First-principles data

At the PBE+U level, CoVOF5 (P31) shows an atomic volume of 13.7 A^3/atom.
At the r²SCAN+D3(BJ) level, BrClCs2I4Sn (I4mm) shows an atomic volume of 41.0 A^3/atom.